When the cadmium zinc selenide CdZn₆Se₇ (R3m) is calculated with GGA-PBEsol, the elastic constant C13 is 38.80 GPa, the elastic constant C33 is 114.4 GPa, the elastic constant C44 is 22.26 GPa, the Poisson's ratio (Hill average) is 0.318, the longitudinal speed of sound in a polycrystal is 4.229 km/s and the transverse speed of sound in a polycrystal is 2.186 km/s. We ran rVV10 on WMoS2Se2 (P-6m2) and found that its elastic constant C13 is 13.40 GPa, its elastic constant C33 is 56.03 GPa, its elastic constant C44 is 14.06 GPa and its Poisson's ratio (Hill average) is 0.236. We ran rVV10 on the gallium bismuth chloride GaBiCl₆ (P312) and found that its elastic constant C13 is 3.28 GPa, its elastic constant C33 is 22.29 GPa, its elastic constant C44 is 2.16 GPa and its Poisson's ratio (Hill average) is 0.340. When W2Al (I4/mmm) is calculated with HSE, the elastic constant C13 is 162.1 GPa, the elastic constant C33 is 345.9 GPa, the elastic constant C44 is 99.68 GPa, the Poisson's ratio (Hill average) is 0.302, the longitudinal speed of sound in a polycrystal is 5.153 km/s and the transverse speed of sound in a polycrystal is 2.743 km/s. We ran GGA-PBEsol on the barium copper silicide Ba₂CuSi (R3m) and found that its elastic constant C13 is 5.77 GPa, its elastic constant C33 is 30.28 GPa, its elastic constant C44 is 1.28 GPa, its Drude plasma energy (mean over directions) is 2.719 eV, its Drude plasma energy (in the basal plane) is 2.867 eV and its Drude plasma energy (along c) is 2.395 eV. We ran HSE on the magnesium tin nitride MgSnN₂ (I4₁/amd) and found that its elastic constant C13 is 115.4 GPa, its elastic constant C33 is 269.1 GPa, its elastic constant C44 is 175.5 GPa, its Poisson's ratio (Hill average) is 0.194, its longitudinal speed of sound in a polycrystal is 7.463 km/s and its transverse speed of sound in a polycrystal is 4.598 km/s. When Nb₃Co₂Al₃ intermetallic (P6̄2m) is calculated with GGA-PBEsol, the elastic constant C13 is 134.8 GPa, the elastic constant C33 is 225.7 GPa, the elastic constant C44 is 94.89 GPa, the largest spin moment on one atom is 0.602 μB, the Poisson's ratio (Hill average) is 0.302 and the longitudinal speed of sound in a polycrystal is 6.422 km/s. We ran HSE on InVO2 (R-3m) and found that its elastic constant C13 is 77.48 GPa, its elastic constant C33 is 395.3 GPa, its elastic constant C44 is 44.69 GPa, its largest spin moment on one atom is 1.670 μB, its Poisson's ratio (Hill average) is 0.354 and its longitudinal speed of sound in a polycrystal is 5.799 km/s.